{"compound": "Sn3GeSi2", "space_group": "Cm, #8", "system": "(010) slab, H-capped slab of thickness 4.2 Å", "method": "r2SCAN", "surface energy referenced to the bulk and molecular H2 [J/m^2]": 0.290}
{"compound": "WFePd6", "space_group": "P4/mmm, #123", "system": "nickel at the iron position, 1 out of 4", "method": "HSE06", "remark": "doubtful: it includes the strain energy of another functional's geometry", "substitution energy E_sub [eV]": -1.3}